DFT results

A free-standing 1.65 nm diameter [010] nanowire of NiSi (Pnma) (60 atoms per repeat, as Ni30Si30) was studied in r2SCAN (remark: partly reconstructed from the ideal cut), where its mean change in bond length on relaxing from the ideal cut equals -0.4 % and its largest distance between nuclei across the wire equals 15.4 Å.
Within r2SCAN, a free-standing [001] NW (diameter 0.62 nm) of PtSi (platinum silicide) (Pnma) (12 atoms/cell, cell formula Pt₆Si₆) (remark: partly reconstructed from the ideal cut) is found to have a mean change in bond length on relaxing from the ideal cut of -0.8 % and a largest distance between nuclei across the wire of 5.6 Å.
Within r2SCAN, a free-standing [001] NW (diameter 0.63 nm) of TiAl (titanium aluminide) (P4/mmm) (indices of the four-atom cell, 8 atoms per repeat, as Al4Ti4) (remark: magnetic here, unlike the bulk, perhaps spuriously) is found to have a mean change in bond length on relaxing from the ideal cut of -3.9 % and a largest distance between nuclei across the wire of 5.3 Å.
A free-standing [100] NW (diameter 0.8 nm) of Al₃Sc (scandium trialuminide) (Pm-3m) (12 atoms/cell, cell formula Al₉Sc₃) was studied in r2SCAN, where its mean change in bond length on relaxing from the ideal cut equals -1.2 % and its largest distance between nuclei across the wire equals 6.4 Å.
A free-standing [111] NW (diameter 0.59 nm) of CoSi (cobalt monosilicide) (P2₁3) (20 atoms/cell, cell formula Co₁₀Si₁₀) was studied in r2SCAN (remark: magnetic here, unlike the bulk, perhaps spuriously), where its mean change in bond length on relaxing from the ideal cut equals -0.7 % and its largest distance between nuclei across the wire equals 4.5 Å.
Within r2SCAN, a free-standing [111] NW (diameter 0.45 nm) of Al (aluminum) (Fm-3m) (periodic cell containing 7 atoms) is found to have a mean change in bond length on relaxing from the ideal cut of -1.8 % and a largest distance between nuclei across the wire of 3.3 Å.
A free-standing [111] NW (diameter 0.73 nm) of Pt (platinum) (Fm-3m) (periodic cell containing 19 atoms) was studied in PBEsol, where its mean change in bond length on relaxing from the ideal cut equals -2.2 % and its largest distance between nuclei across the wire equals 5.9 Å.
Within r2SCAN, a free-standing 1.18 nm diameter [111] nanowire of PtAl (P213) (64 atoms per repeat, as Al32Pt32) is found to have a mean change in bond length on relaxing from the ideal cut of -1.2 % and a largest distance between nuclei across the wire of 10.9 Å.
A free-standing [100] NW (diameter 0.46 nm) of MoSi₂ (molybdenum disilicide) (I4/mmm) (4 atoms/cell, cell formula Mo₂Si₂) was studied in r2SCAN (remark: magnetic here, unlike the bulk, perhaps spuriously), where its mean change in bond length on relaxing from the ideal cut equals 2.7 % and its largest distance between nuclei across the wire equals 3.4 Å.
Within r2SCAN, a free-standing [001] NW (diameter 0.96 nm) of CuAl₂ (copper dialuminide) (I4/mcm) (24 atoms/cell, cell formula Al₁₆Cu₈) (remark: partly reconstructed from the ideal cut) is found to have a mean change in bond length on relaxing from the ideal cut of -0.9 % and a largest distance between nuclei across the wire of 8.6 Å.
A free-standing [010] NW (diameter 0.95 nm) of TiSi₂ (titanium disilicide) (Fddd) (a < b < c setting, 42 atoms per wire unit cell, composition Ti₁₄Si₂₈) was studied in r2SCAN (remark: partly reconstructed from the ideal cut), where its mean change in bond length on relaxing from the ideal cut equals -1.1 % and its largest distance between nuclei across the wire equals 9.0 Å.
Within r2SCAN, a free-standing [111] NW (diameter 0.77 nm) of Ag (silver) (Fm-3m) (periodic cell containing 19 atoms) is found to have a mean change in bond length on relaxing from the ideal cut of -1.7 % and a largest distance between nuclei across the wire of 6.3 Å.
Within r2SCAN, a free-standing [0001] NW (diameter 1 nm) of Os (osmium) (P6₃/mmc) (periodic cell containing 24 atoms) (remark: magnetic here, unlike the bulk, perhaps spuriously) is found to have a mean change in bond length on relaxing from the ideal cut of -1.8 % and a largest distance between nuclei across the wire of 8.0 Å.
A free-standing 0.57 nm diameter [010] nanowire of Ni2Si (Pnma) (9 atoms per repeat, as Ni6Si3) was studied in r2SCAN, where its mean change in bond length on relaxing from the ideal cut equals -3.4 % and its largest distance between nuclei across the wire equals 4.5 Å.
Within r2SCAN, a free-standing [111] NW (diameter 0.49 nm) of Ta (tantalum) (Im-3m) (periodic cell containing 3 atoms) (remark: magnetic here, unlike the bulk, perhaps spuriously) is found to have a mean change in bond length on relaxing from the ideal cut of -6.7 % and a largest distance between nuclei across the wire of 2.4 Å.
Within r2SCAN, a free-standing [110] NW (diameter 0.61 nm) of NbAs (niobium arsenide) (I4₁md) (8 atoms/cell, cell formula Nb₄As₄) (remark: partly reconstructed from the ideal cut) is found to have a mean change in bond length on relaxing from the ideal cut of 3.4 % and a largest distance between nuclei across the wire of 4.5 Å.
Within r2SCAN, a free-standing [110] NW (diameter 1.21 nm) of Al1 Ir1 (Pm-3m) (36 atoms/cell, cell formula Al₁₈Ir₁₈) (remark: magnetic here, unlike the bulk, perhaps spuriously) is found to have a mean change in bond length on relaxing from the ideal cut of -1.2 % and a largest distance between nuclei across the wire of 10.9 Å.
Within r2SCAN, a free-standing [111] NW (diameter 0.47 nm) of Au (gold) (Fm-3m) (periodic cell containing 7 atoms) is found to have a mean change in bond length on relaxing from the ideal cut of -3.5 % and a largest distance between nuclei across the wire of 3.2 Å.
Within r2SCAN, a free-standing [111] NW (diameter 1.64 nm) of Mo (molybdenum) (Im-3m) (periodic cell containing 37 atoms) is found to have a mean change in bond length on relaxing from the ideal cut of -1.4 % and a largest distance between nuclei across the wire of 15.0 Å.
A free-standing [111] NW (diameter 0.49 nm) of Nb (niobium) (Im-3m) (periodic cell containing 3 atoms) was studied in r2SCAN (remark: magnetic here, unlike the bulk, perhaps spuriously), where its mean change in bond length on relaxing from the ideal cut equals -6.8 % and its largest distance between nuclei across the wire equals 2.3 Å.
A free-standing [2-1-10] NW (diameter 0.47 nm) of Pd₂Si (palladium silicide) (P-62m) (8 atoms/cell, cell formula Pd₅Si₃) was studied in r2SCAN (remark: partly reconstructed from the ideal cut; magnetic here, unlike the bulk, perhaps spuriously), where its mean change in bond length on relaxing from the ideal cut equals -0.1 % and its largest distance between nuclei across the wire equals 3.8 Å.
A free-standing [110] NW (diameter 0.66 nm) of NbP (niobium phosphide) (I4₁md) (10 atoms/cell, cell formula Nb₅P₅) was studied in r2SCAN (remark: partly reconstructed from the ideal cut), where its mean change in bond length on relaxing from the ideal cut equals 4.6 % and its largest distance between nuclei across the wire equals 4.8 Å.
A free-standing [111] NW (diameter 0.56 nm) of Co (cobalt) (Fm-3m) (periodic cell containing 14 atoms) was studied in PBEsol, where its mean change in bond length on relaxing from the ideal cut equals -3.6 % and its largest distance between nuclei across the wire equals 4.8 Å.
A free-standing [10-10] NW (diameter 1.15 nm) of Ru (ruthenium) (P6₃/mmc) (periodic cell containing 36 atoms) was studied in r2SCAN (remark: magnetic here, unlike the bulk, perhaps spuriously), where its mean change in bond length on relaxing from the ideal cut equals -1.5 % and its largest distance between nuclei across the wire equals 10.5 Å.